DFT results

B3LYP run on Bi2Te3 (space group R-3m) finished: theoretical minimum direct band gap = 0.924 eV [experiment: smallest direct gap 0.18 eV]
PBE run on VTiHf2Se8 (space group Pm) finished: theoretical energy gap = 0.00 eV
PBE+U run on Ba3Ti2SnO9 (space group P4/mmm) finished: theoretical minimum direct band gap = 2.157 eV
PBEsol run on Ti3La2Li2O10 (space group I4/mmm), under 4 GPa pressure finished: conduction-band effective mass = 0.58 m_0
rSCAN run on Hf2NS (space group P4/mmm) finished: average DOS within approximately ±0.2 eV of the Fermi level = 0.498 states/eV per atom, mean carrier speed at the Fermi energy = 8.313 10⁵ m/s
EAM (force field) run on CoPtNi (space group I4mm) finished: bulk modulus K = 193 GPa
r2SCAN run on Nb2HfCN2 (space group P3m1), +6.75% [1-100]/[0001] shear strain finished: average DOS within approximately ±0.2 eV of the Fermi level = 0.387 states/eV per atom, strain energy = 34.05 meV/atom, τ_shear = 14.44 GPa
PBE+D3(BJ) run on tetragonal BaO2 (space group I4/mmm) finished: wavenumber of the lowest-lying optical phonon at the Brillouin zone centre (negative if imaginary) = 152.7 cm-1
PBE run on ordered W0.25Mo0.75O3, 2D form, biaxially strained in plane by +2% (remark: doubtful) finished: IP = 8.74 eV
r2SCAN run on Al2LuLaO6 (space group I-42m) finished: cell length a = 5.257 Å, length of lattice vector c = 7.528 Å, density ρ = 7.405 g/cm3, mean distance to the closest neighbouring atom = 1.991 Å
r2SCAN run on FeHfSr2O6 (space group Fm-3m), biaxial ε_∥ = +0.8%, (001) plane finished: average volume per atom = 12.2 Å^3/atom
MACE-MPA-0 (machine-learned potential) run on SmCa (space group R-3m) finished: polycrystalline shear modulus in the Voigt-Reuss-Hill approximation = 13.66 GPa, Hill Young's modulus E_H = 33.83 GPa, elastic stiffness c11 = 48.29 GPa, elastic stiffness c12 = 12.71 GPa, elastic stiffness c13 = 5.68 GPa, elastic stiffness c33 = 49.30 GPa